First-principles data

Within hybrid DFT (HSE06), monoclinic Ta$_{3}$Y$_{2}$NdO$_{12}$ (C2/c) (remark: 4f levels left out) is found to have a calculated band gap with SOC of 5.69 eV.

Sn₈LiRb₄TeI₂Cl₁₇ (P1, no. 1) was studied in HSEsol, where its calculated band gap with SOC equals 2.69 eV, its volumetric mass density equals 3.61 g/cm3 and its E$_{compound}$ − E$_{competing}$ phases equals 41 meV per atom.